Crystal, Case, Method, Remark, Result
amorphous oxide of In and Ga in the atomic ratio 2:1, "O atom (bonded to 4 In; 2.91 Å from the defect) at interstitial H (charge +1; as a hydroxyl; nearest metals Ga at 2.3 Å, In at 2.4 Å, Ga at 2.6 Å, In at 3.0 Å and In at 3.4 Å)", LAK on r2SCAN geometries, such values missed their lab check; a learned potential made the glass, NQCC C_Q for ¹⁷O -1.85 MHz
amorphous In-Ga-Zn-O (In:Ga:Zn = 4:1:1), "O atom (bonded to 3 In and 1 Ga; 3.88 Å from the defect) at an O vacancy with one H 4.1 Å away (charge -1; as H on metal; the missing O was bonded to 3 In and 1 Ga; the metals nearest to the vacant site are In at 1.6 Å, In at 1.7 Å, In at 2.5 Å, In at 3.3 Å and In at 3.4 Å)", DFT-r2SCAN, "such values missed their lab check; a learned potential made the glass; it may ionize in a larger cell; metals trap two of the electrons, and in HSE06 such forms are almost never as stable as charge +1", NQCC C_Q for ¹⁷O 4.32 MHz; asymmetry parameter η of the electric field gradient tensor 0.20